La6Ge3N2 (I4/mmm) was studied in r2SCAN, where its reflectivity (450 nm) equals 40 %, its reflectivity (550 nm) equals 38 %, its reflectivity (633 nm) equals 41 % and its reflectivity (650 nm) equals 41 %.